Calculated properties

orthorhombic NiSi (nickel silicide) (Pnma), Ir_i diffusion, short axis b, intermediate axis a, long axis c by PBEsol on r²SCAN geometries (remark: not checked against measurements) → migration energy along [010] 3.11 eV, upper estimate of the hopping barrier for two-dimensional migration within the (001) plane 3.52 eV, upper limit on the migration energy for diffusion in all three dimensions 3.52 eV, solution energy at the highest saddle point, relative to bulk Ir 3.55 eV, energy cost of the true interstitial over the most stable form, where it replaces a host atom on its site 2.11 eV, diffusion barrier between interstitial sites, excluding paths that rest on a host atom's site 1.52 eV
Ir (Fm-3m), Sc migration by the vacancy mechanism, on Ir's site, paired with a vacancy of Ir by PBEsol on r²SCAN geometries (remark: not checked against measurements) → migration barrier in all three dimensions 2.65 eV, energy of the highest solute–vacancy exchange transition state above the lowest-energy solute–vacancy pair 1.15 eV, solute–vacancy binding energy (positive = attractive) -0.07 eV
rhombohedral perovskite AlLaO3, Ga_i diffusion, path: the lowest for long-range travel along one line, charge +3 by r²SCAN (remark: not checked against measurements) → diffusion energy barrier 0.68 eV
hexagonal TaN (tantalum nitride) (P-62m), Ge diffusion via vacancies, on the Ta sublattice, in a pair with one Ta vacancy by RPBE on r²SCAN geometries (remark: not checked against measurements; a structure wasn't relaxed in its final electronic state; activation energies built on it missed their lab check) → migration energy along [001] 3.72 eV, upper estimate of the hopping barrier for two-dimensional migration within the (001) plane 4.85 eV, upper limit on the migration energy for diffusion in all three dimensions 5.34 eV, energy of the highest solute–vacancy exchange transition state above the lowest-energy solute–vacancy pair 1.09 eV
hexagonal Ti5Si3 (titanium silicide) (P63/mcm), Ca diffusion via vacancies, on the Ti sublattice, in a pair with one Ti vacancy by PBEsol on r²SCAN geometries (remark: not checked against measurements; an upper bound; activation energies built on it missed their lab check) → migration energy along [001] 2.79 eV, upper limit on the migration energy for diffusion in all three dimensions 3.89 eV, energy of the highest solute–vacancy exchange transition state above the lowest-energy solute–vacancy pair 1.16 eV
CaF2 (Fm-3m), Ga migration by the interstitial mechanism, path: the lowest for long-range travel, charge +3 by GGA-PBEsol (remark: depends on the cell's size; not checked against measurements) → diffusion energy barrier 1.66 eV, pressure derivative of the migration barrier, dE_m/dP 14.5 Å³, minimum ∂E_m/∂ε_biax over orientations, (001) plane, tensile strain positive -168 meV/%, rate of change of the diffusion barrier with equibiaxial tensile strain in the (001) plane, highest value over orientations -62 meV/%, min. dE_m/dε over orientations (uniaxial stress ∥ [110], tensile ε > 0) -168 meV/%, max. dE_m/dε over orientations (uniaxial stress ∥ [110], tensile ε > 0) 82 meV/%
hexagonal ZrB2 (zirconium boride) (P6/mmm), Pd_i diffusion by r²SCAN (remark: not checked against measurements) → migration barrier within the (001) plane 3.37 eV, upper limit on the migration energy for diffusion in all three dimensions 3.49 eV, energy cost of the true interstitial over the most stable form, where it replaces a host atom on its site 3.02 eV, diffusion barrier between interstitial sites, excluding paths that rest on a host atom's site 0.35 eV
the W adatom on Si/W-terminated C11b WSi2(110), ideal cut by r²SCAN (remark: this method missed its lab check on pure metals' adatoms; its lowest form is W on Si's site plus Si adatom; uses lower magnetic states in which it wasn't relaxed; this ideal face wouldn't be stable in equilibrium) → migration barrier along [-110] 2.32 eV, migration barrier along [-110] relative to the lowest metastable state on the path 0.40 eV, migration barrier across [-110] 2.23 eV, energy barrier for migration transverse to [-110] from the lowest metastable minimum on the path 0.31 eV
MoN (Pnma), Au migration by the interstitial mechanism, axes b < c < a by r²SCAN (remark: not checked against measurements; the perfect host can distort, which makes this less sure) → migration energy along [010] 3.22 eV, upper estimate of the hopping barrier for two-dimensional migration within the (100) plane 3.55 eV, upper limit on the migration energy for diffusion in all three dimensions 3.86 eV, solution energy at the highest saddle point, relative to bulk Au 12.77 eV, energy cost of the true interstitial over the most stable form, where it replaces a host atom on its site 2.13 eV, diffusion barrier between interstitial sites, excluding paths that rest on a host atom's site 1.63 eV
hexagonal NbB2 (niobium boride) (P6/mmm), Na_i diffusion by PBEsol on r²SCAN geometries (remark: not checked against measurements) → migration barrier within the (001) plane 0.81 eV, migration barrier in all three dimensions 1.61 eV, solution energy at the highest saddle point, relative to bulk Na 12.53 eV, energy cost of the true interstitial over the most stable form, where it replaces a host atom on its site 0.45 eV, diffusion barrier between interstitial sites, excluding paths that rest on a host atom's site 0.36 eV
rock-salt TaC (Fm-3m), He migration by the interstitial mechanism, path: the lowest for long-range travel by GGA-PBEsol (remark: not checked against measurements) → diffusion energy barrier 0.67 eV, pressure derivative of the migration barrier, dE_m/dP 1.7 Å³, minimum ∂E_m/∂ε_biax over orientations, (001) plane, tensile strain positive -251 meV/%, rate of change of the diffusion barrier with equibiaxial tensile strain in the (001) plane, highest value over orientations 32 meV/%, min. dE_m/dε over orientations (uniaxial stress ∥ [100], tensile ε > 0) -108 meV/%, max. dE_m/dε over orientations (uniaxial stress ∥ [100], tensile ε > 0) 136 meV/%
diffusion of the pair of substitutional Cl and a vacancy on Sc sites along the Σ5 (210)[001] symmetric tilt grain boundary in L12 Al3Sc by RPBE (remark: not checked against measurements; a path might leave an antisite behind; may depend on the cell's width; a lower path may exist) → migration barrier along [1-20] 2.22 eV, lowest activation energy for migration along the boundary minus that in the bulk -0.60 eV, migration barrier in the easiest direction minus the bulk's, plus the segregation energy -2.13 eV
Ni2Al3 (P-3m1), Y migration by the vacancy mechanism, on Al's site, paired with a vacancy of Al by optB86b-vdW on r²SCAN geometries (remark: not checked against measurements; activation energies built on it missed their lab check) → migration barrier within the (001) plane 2.35 eV, upper limit on the migration energy for diffusion in all three dimensions 2.70 eV, energy of the highest solute–vacancy exchange transition state above the lowest-energy solute–vacancy pair 2.35 eV
orthorhombic IrSi (iridium silicide) (Pnma), Fe_i diffusion, short axis b, intermediate axis a, long axis c by RPBE on r²SCAN geometries (remark: not checked against measurements) → migration energy along [010] 1.99 eV, migration barrier within the (100) plane 2.08 eV, migration barrier in all three dimensions 2.13 eV, solution energy at the highest saddle point, relative to bulk Fe 3.14 eV
RuSi (Pm-3m), W migration by the interstitial mechanism by RPBE on r²SCAN geometries (remark: not checked against measurements) → migration barrier in all three dimensions 1.33 eV, solution energy at the highest saddle point, relative to bulk W 8.92 eV, energy cost of the true interstitial over the most stable form, where it replaces a host atom on its site 0.89 eV, diffusion barrier between interstitial sites, excluding paths that rest on a host atom's site 0.46 eV
cubic Au (Fm-3m), Sc diffusion via vacancies, on the Au sublattice, in a pair with one Au vacancy by optB86b-vdW on r²SCAN geometries (remark: not checked against measurements) → migration barrier in all three dimensions 0.96 eV, energy of the highest solute–vacancy exchange transition state above the lowest-energy solute–vacancy pair 0.96 eV, solute–vacancy binding energy (positive = attractive) 0.02 eV
cubic ZrC (zirconium carbide) (Fm-3m), Ge diffusion via vacancies, on the C sublattice, in a pair with one C vacancy by RPBE on r²SCAN geometries (remark: not checked against measurements; activation energies built on it missed their lab check) → migration barrier in all three dimensions 2.75 eV, energy of the highest solute–vacancy exchange transition state above the lowest-energy solute–vacancy pair 2.75 eV
cubic Ni3Si (nickel silicide) (Pm-3m), Ge diffusion via vacancies, from substitutional Ge on the Ni sublattice plus an Ni vacancy, the most stable pair having Ge on an Si site by optB86b-vdW on r²SCAN geometries (remark: not checked against measurements; an upper bound; activation energies built on it missed their lab check) → migration barrier in all three dimensions 1.01 eV, energy of the highest solute–vacancy exchange transition state above the lowest-energy solute–vacancy pair 0.81 eV
zinc-blende GaAs (F-43m), S–vacancy pair moving on the As sublattice, path: the lowest for long-range travel, charge -2 by GGA-PBEsol → diffusion energy barrier 2.40 eV
hexagonal TiB2 (titanium boride) (P6/mmm), Pt diffusion via vacancies, on the Ti sublattice, in a pair with one Ti vacancy by optB86b-vdW on r²SCAN geometries (remark: not checked against measurements; activation energies built on it missed their lab check) → migration barrier within the (001) plane 5.26 eV, upper limit on the migration energy for diffusion in all three dimensions 8.82 eV, energy of the highest solute–vacancy exchange transition state above the lowest-energy solute–vacancy pair 2.28 eV
hexagonal Ti2AlC (titanium aluminum carbide) (P63/mmc), Re_i diffusion by r²SCAN (remark: not checked against measurements) → migration barrier within the (001) plane 0.83 eV, upper limit on the migration energy for diffusion in all three dimensions 7.13 eV, solution energy at the highest saddle point, relative to bulk Re 2.48 eV
diffusion of the Si vacancy along the coincidence interface of B20 CoSi(001) with O-terminated α-quartz SiO2(0001), 8:7 coincidence cell, rotation angle 0°, SiO2 strained by 2.9% and 1.8% by RPBE (remark: the same calculation in r2SCAN missed its lab check; an idealized interface; the host has moments that may be an artifact; not relaxed in its magnetic state; the interface was relaxed in a higher electronic state) → migration barrier along [100] 1.34 eV, migration barrier along [010] 1.90 eV, lowest activation energy for migration along the boundary minus that in the bulk 0.42 eV, migration barrier in the easiest direction minus the bulk's, plus the segregation energy -0.91 eV
diffusion of the pair of substitutional P and a vacancy on Ru sites along the Σ3 (111)[1-10] symmetric tilt grain boundary in CsCl-type RuAl by RPBE (remark: not checked against measurements; the defect's lowest form includes an antisite, and might come apart; a path might leave an antisite behind) → migration barrier along [1-10] 2.06 eV, migration barrier along [11-2] 2.06 eV
hexagonal Ti2AlN (titanium aluminum nitride) (P63/mmc), Ta diffusion via vacancies, on the Al sublattice, in a pair with one Al vacancy by RPBE on r²SCAN geometries (remark: not checked against measurements; activation energies built on it missed their lab check) → migration barrier within the (001) plane 0.86 eV, energy of the highest solute–vacancy exchange transition state above the lowest-energy solute–vacancy pair 0.86 eV